First-principles data

r2SCAN ΔSCF on r2SCAN+rVV10 geometries run on distorted form of the adsorbate-free c-TaN(100) surface, I atom (bonded to Si, and to Ta of the surface; one of 2 alike) of intact adsorbed SiH2I2, coverage 0.65 × 10¹⁴ cm⁻² (remark: not checked against measurements; the thin slab distorts; the surface is metastable, as it has a lower form; the slab is probably too thin, so it may be 0.4 eV off; at best metastable, as a reacted form is lower) finished: I 3d5/2 binding energy shift relative to I bonded to Si in gas-phase SiH2I2 (work function of the adsorbate-free surface added) = -2.96 eV, I 3d5/2 BE shift, initial-state part (adsorbate-free surface WF added, reference: I bonded to Si in gas-phase SiH2I2) = -0.74 eV, I 3d5/2 BE shift due to final-state effects, referenced to I bound to Si in SiH2I2 vapor (WF of the adsorbate-free surface added to the BE) = -2.22 eV
RPBE ΔSCF on r2SCAN+rVV10 geometries run on clean (010)-oriented NiSi surface (Pnma convention, b shorter than a and c), I atom (bonded to Ti, and to Si of the surface) of intact adsorbed TiI4, coverage 0.89 × 10¹⁴ cm⁻² (remark: not checked against measurements; the thin slab distorts; the surface is metastable, as it has a lower form; partly dissociated, with a bond stretched by over 18%; at best metastable, as a reacted form is lower) finished: core-level I 3d5/2 binding-energy shift (relative to I bonded to Ti in gaseous titanium tetraiodide, after adding the adsorbate-free surface's work function) = -2.27 eV
r2SCAN ΔSCF on r2SCAN+rVV10 geometries run on (001)-oriented anatase TiO2 after surface hydroxylation (4.7 × 10¹⁴ terminal OH groups/cm²), I atom (bonded to Hf, and to Ti of the surface; one of 3 alike) of intact adsorbed HfI4, coverage 0.78 × 10¹⁴ cm⁻² (remark: not checked against measurements; the real surface's full reconstruction is left out) finished: chemical shift ΔEb of the iodine 3d5/2 binding energy relative to iodine bonded to hafnium in HfI4 vapour = -1.57 eV, initial-state contribution to the iodine 3d5/2 chemical shift from iodine bonded to hafnium in HfI4 vapour = -0.29 eV, core-hole screening part of the I 3d5/2 CLS relative to I bonded to Hf in an isolated HfI4 molecule = -1.28 eV
HSE06 ΔSCF on r2SCAN+rVV10 geometries run on dimerized (100) face of Si0.5Ge0.5, each dimer carrying OH on its silicon atom and H on its germanium atom, with the OH groups zigzagging from side to side along the row, I atom (in H2ISi; bonded to Si; accepting an H bond from O) of reacted SiH2I2 (split into H2ISi (on Ge) and I (on Si)), coverage 0.82 × 10¹⁴ cm⁻² (remark: not checked against measurements; one random arrangement of the alloy; other products may be lower) finished: chemical shift ΔEb of the iodine 3d5/2 binding energy relative to iodine bonded to silicon in SiH2I2 vapour = -1.91 eV